- cubic antiperovskite Sr$_{3}$BiN, H interstitial, in the growth limit that most favours this defect: r2SCAN+rVV10 with HSE06 band edges formation energy with Fermi level in mid gap 0.11 eV
- pirquitasite (Ag$_{2}$ZnSnS$_{4}$) [I$\bar{4}$, #82], Sn-on-Zn antisite, in the growth limit that most favours this defect: r2SCAN with HSE06 band edges (remark: further charges may be stable) formation energy with Fermi level in mid gap 0.76 eV
- monoclinic Li$_{6}$Ho(BO$_{3}$)$_{3}$ [P2$_{1}$/c, #14], Ho-on-Li antisite, site 4e, (x, y, z) = (0.43, 0.0, 0.32), μ limit with the lowest defect E$_{form}$: r2SCAN with HSE06 band edges (remark: further charges may be stable) formation energy with Fermi level in mid gap 1.12 eV
- monoclinic K$_{3}$Al$_{2}$As$_{3}$ [P2$_{1}$/m, #11], Mg dopant on an Al site, in the growth limit that most favours this defect: r2SCAN+rVV10 with HSE06 band edges (remark: further charges may be stable) formation energy with Fermi level in mid gap 0.05 eV
- orthorhombic ordered W$_{0.5}$Mo$_{0.5}$Se$_{2}$ [Cmm2, #35], Re dopant on a W site, in the growth limit that most favours this defect: r2SCAN+rVV10 with HSE06 band edges formation energy with Fermi level in mid gap 0.63 eV
- tetragonal ordered Ga$_{0.5}$Al$_{0.5}$Sb [P$\bar{4}$m2, #115], Co dopant on a Ga site, in the growth limit that most favours this defect: r2SCAN+rVV10 with HSE06 band edges formation energy with Fermi level in mid gap 1.55 eV
- orthorhombic CsLiHgS$_{2}$ [Cmme, #67], H interstitial, in the growth limit that most favours this defect: r2SCAN+rVV10 with HSE06 band edges (remark: further charges may be stable) formation energy with Fermi level in mid gap 1.51 eV
- orthorhombic La$_{3}$InO$_{6}$ [Cmc2$_{1}$, #36], Pr dopant on a La site, under growth conditions most conducive to the defect, on the 4a site at (0, 0.1, 0): r2SCAN with HSE06 band edges (remark: further charges may be stable) formation energy with Fermi level in mid gap -0.03 eV
- orthorhombic Na$_{2}$PtSe$_{2}$ [Cmc2$_{1}$, #36], Na-on-Pt antisite, in the growth limit that most favours this defect: r2SCAN with HSE06 band edges (remark: further charges may be stable) formation energy with Fermi level in mid gap 0.67 eV
- monoclinic InGa$_{2}$Te$_{3}$ [C2/m, #12], missing In atom, in the growth limit that most favours this defect: r2SCAN+rVV10 with HSE06 band edges (remark: further charges may be stable) formation energy with Fermi level in mid gap 1.04 eV
- cubic RbPaS$_{3}$ [Pm$\bar{3}$m, #221], S interstitial, in the growth limit that most favours this defect: r2SCAN+rVV10 with HSE06 band edges (remark: further charges may be stable) formation energy with Fermi level in mid gap 0.15 eV
- tetragonal Ag$_{2}$GaAlTe$_{4}$ [I$\bar{4}$, #82], vanadium dopant on a Ga site, in the growth limit that most favours this defect: r2SCAN+rVV10 with HSE06 band edges formation energy with Fermi level in mid gap 0.82 eV
- calcite-type ZnCO$_{3}$, O interstitial, in the growth limit that most favours this defect: r2SCAN with HSE06 band edges formation energy with Fermi level in mid gap 3.78 eV
- tetragonal Mg$_{2}$HgZnSe$_{4}$ [I$\bar{4}$2m, #121], H interstitial, in the growth limit that most favours this defect: r2SCAN+rVV10 with HSE06 band edges formation energy with Fermi level in mid gap 1.31 eV
- orthorhombic CsSmSiS$_{4}$ [P2$_{1}$2$_{1}$2$_{1}$, #19], Ba dopant on a Cs site, in the growth limit that most favours this defect: r2SCAN+rVV10 with HSE06 band edges (remark: further charges may be stable) formation energy with Fermi level in mid gap 0.22 eV
- Sr3Te2S [I4/mmm], I on Te's site, in the growth that favours it most: r2SCAN+rVV10 with HSE06 band edges (remark: further charges may be stable) formation energy with Fermi level in mid gap -1.19 eV
- tetragonal ordered In$_{0.5}$Al$_{0.5}$P [P$\bar{4}$m2, #115], missing P atom, in the growth limit that most favours this defect: r2SCAN with HSE06 band edges formation energy with Fermi level in mid gap 2.48 eV
- tetragonal Ca$_{4}$AsPO [I4mm, #107], Li dopant on a Ca site, Wyckoff position 4b at (0, 0.5, 0.17), most favourable chemical potential limit for the defect: r2SCAN with HSE06 band edges formation energy with Fermi level in mid gap 0.21 eV
- BaCu2O2 [I41/amd], N on O's site, in the growth that favours it most: r2SCAN with HSE06 band edges formation energy with Fermi level in mid gap 3.17 eV
- Si, substitutional Zn dopant, in the growth limit that most favours this defect: r2SCAN with HSE06 band edges (remark: further charges may be stable) formation energy with Fermi level in mid gap 2.13 eV
- monoclinic Sr$_{3}$W$_{2}$O$_{9}$ [C2/c, #15], N dopant on an O site, 8f site at (0.16, 0.01, 0.41), most favorable growth conditions for the defect: r2SCAN with HSE06 band edges (remark: further charges may be stable) formation energy with Fermi level in mid gap 1.77 eV
- Sr3BN3 [P4/mmm], B on N's site, site 2g at 0 0 0.34, in the growth that favours it most: r2SCAN with HSE06 band edges (remark: further charges may be stable) formation energy with Fermi level in mid gap 4.69 eV
- monoclinic K$_{2}$ThSeS$_{2}$ [C2/m, #12], Pr dopant on a Th site, in the growth limit that most favours this defect: r2SCAN+rVV10 with HSE06 band edges formation energy with Fermi level in mid gap 0.06 eV
- RbTmP4O12 [P21/c], F on O's site, site 4e at 0.37 0.03 0.34, in the growth that favours it most: r2SCAN with HSE06 band edges formation energy with Fermi level in mid gap 1.01 eV
- InSiTe3 [C2/m], I on Te's site, site 4i at 0.25 0 0.26, in the growth that favours it most: r2SCAN+rVV10 with HSE06 band edges (remark: further charges may be stable) formation energy with Fermi level in mid gap 0.66 eV
- Ca2TiO4 [Pnma], Sm on Ca's site, site 4c at 0.22 0.25 0.49, in the growth that favours it most: r2SCAN with HSE06 band edges (remark: further charges may be stable) formation energy with Fermi level in mid gap -0.96 eV
- tetragonal Cu$_{2}$MgSiS$_{4}$ [I$\bar{4}$2m, #121], Si-on-Mg antisite, in the growth limit that most favours this defect: r2SCAN with HSE06 band edges formation energy with Fermi level in mid gap 2.62 eV
- rock-salt BaS, Ba interstitial, in the growth limit that most favours this defect: r2SCAN+rVV10 with HSE06 band edges (remark: further charges may be stable) formation energy with Fermi level in mid gap 1.25 eV
- orthorhombic Ca$_{3}$In$_{2}$As$_{4}$ [Pnnm, #58], As interstitial, in the growth limit that most favours this defect: r2SCAN+rVV10 with HSE06 band edges (remark: further charges may be stable) formation energy with Fermi level in mid gap 1.92 eV
- monoclinic Cu$_{2}$MgSiSe$_{3}$S [Cm, #8], N dopant on a Se site, Wyckoff position 4b at (0.12, 0.23, 0.74), most favourable chemical potential limit for the defect: r2SCAN with HSE06 band edges (remark: further charges may be stable) formation energy with Fermi level in mid gap 2.16 eV
- RhGeTe [Pbca], Ge vacancy, in the growth that favours it most: r2SCAN with HSE06 band edges formation energy with Fermi level in mid gap 2.40 eV
- tetragonal NaBH$_{4}$ [P4$_{2}$/nmc, #137], Cu interstitial, in the growth limit that most favours this defect: r2SCAN with HSE06 band edges (remark: further charges may be stable) formation energy with Fermi level in mid gap 1.71 eV